Calculated properties

* H–Ge(100)(2×1) with one Ge–H bond per dimer atom, Sn atom (in C6H18N3Sn; bonded to 3 N, and to Ge of the surface) of the adsorbed product of the step Ge-H* + Sn(NMe2)4 → Ge-Sn(NMe2)3* + HNMe2, coverage 0.78 per nm²: PBEsol ΔSCF on r2SCAN+rVV10 geometries (remark: its lab check passed, but had no case like this; its calibration, in a metal, may not carry over; the product may have lower forms) Sn 3d5/2 core-level binding energy (CLBE, from the surface's pre-adsorption vacuum level, aligned to one measured peak) 489.97 eV